{"formula": "monoclinic AuSe2O5", "sg": "C2/c", "xc": "r2SCAN+rVV10", "square root of the per-axis mean-square displacement (MSD) of Au at 298 K [Å]": 0.112, "square root of the per-axis mean-square displacement (MSD) of Se at 298 K [Å]": 0.107, "square root of the per-axis mean-square displacement (MSD) of O at 298 K [Å]": 0.128}